Simulation summary

Be1 Ni1 O6 Y2 (Fm-3m)
functional: r²SCAN+U
total magnetic moment per atom: 0.00 μ_B/atom

B6 Eu1 Nb1 V1 (P6mm)
functional: r²SCAN
mass density: 6.85 g/cm^3
signed distance to the hull of all other phases (positive above): 49 meV per atom
atomisation energy per atom: 6.24 eV/atom
total density of states (TDOS) at EF: 0.30 per eV per atom